DFT results

Within r2SCAN+rVV10, the reaction MoO2Br* + H2 → MoHOBr(OH)* on amorphous TiO2 with 4.1 OH per nm², carrying the product of O-H* + MoO2Br2 → O-MoO2Br* + HBr (1.46 nm² cell) (remark: one patch of a glass that a learned potential made; the precursor's own reaction is doubtful) is found to have a H–O separation at the saddle point for the bond that forms of 1.30 Å, a Mo–H separation at the saddle point for the bond that forms of 1.89 Å, a H-H separation in the transition state, bond broken in the reaction of 0.95 Å and a lower limit on the imaginary-mode wavenumber at the TS of 1347 cm⁻¹.